DFT results

Task: estimate the DFT-PBEsol result for the (100) surface of Sr2IrCuO6 in I4/m (10.6 Å film) (remark: not the ground state).
Answer: work function 4.92 eV

Task: estimate the r²SCAN+D3(BJ) result for a sheet of Nb2WS4Se2 in Cm (2 layers) (remark: doubtful).
Answer: work function 6.09 eV

Task: estimate the HISS result for the (110) facet of tetragonal InRh₄Mg₅ in P4/mmm (8.8 Å film).
Answer: work function 4.21 eV

Q: What does DFT-r2SCAN give for a (110) surface slab of In₂Ir (about 9 Å thick)?
A: The work function is 4.36 eV.

Q: What does DFT-PBEsol give for the (110) facet of tetragonal Pt₅Co₃Fe₂ in P4/mmm (5.7 Å film)?
A: The work function is 5.18 eV.

Q: What does DFT-r2SCAN give for the (0001) facet of hexagonal BiGa₃ in P6₃/mmc (4.6 Å film)?
A: The work function is 4.58 eV.

Task: estimate the r²SCAN+rVV10 result for the (100) facet of tetragonal RhIr₂Cr in I4̄m2 (3.8 Å film) (remark: doubtful).
Answer: work function 4.77 eV

Q: What does DFT-PBEsol give for the (100) facet of monoclinic GaInSSe in P2/m (9.4 Å film)?
A: The work function is 4.65 eV.

Q: What does DFT-PBEsol give for the (001) surface of SrCa2Ir in Cmcm (9.2 Å film)?
A: The work function is 2.82 eV.

Task: estimate the HSE03 result for the (0001) facet of hexagonal Cu₃Mg₃Ca in P6₃/m (10.6 Å film).
Answer: work function 3.39 eV

Task: estimate the DFT-PBEsol result for the (100) facet of orthorhombic NiCu₂O₃ in Pmmn (5.9 Å film) (remark: not the ground state; doubtful).
Answer: work function 4.85 eV

Q: What does DFT-PBEsol give for the (100) facet of monoclinic RhRu₅Ta₆ in C2/m (6.2 Å film)?
A: The work function is 4.71 eV.

Task: estimate the BEEF-vdW result for a sheet of Ta2W3S8Se2 in Cm (2 layers).
Answer: work function 5.75 eV

Task: estimate the optPBE-vdW result for the (001) facet of orthorhombic NiCoFe in Pnma (14.9 Å film).
Answer: work function 4.42 eV

Q: What does HSEsol give for the (001) surface of Ni2SeTe2 in P-1 (9.9 Å film)?
A: The work function is 4.92 eV.

Task: estimate the DFT-r2SCAN result for the (110) surface of Ag3CuAl3 in I4mm (6.3 Å film).
Answer: work function 4.45 eV